compound; system; method; min. d(Au–Au), intracluster [Å]; nearest-neighbor distance to a surface Se atom [Å]; cluster net charge from Bader analysis [e]; net spin magnetisation of the cluster by Hirshfeld partitioning [μ_B]; E_adh (vs. isolated cluster at its as-adsorbed geometry, positive if bound) [eV]
Au_6 on single-layer MoSe2; lowest in energy among the heaped or upright isomers; r²SCAN+rVV10; 2.60; 2.51; -0.21; 0.0; 2.18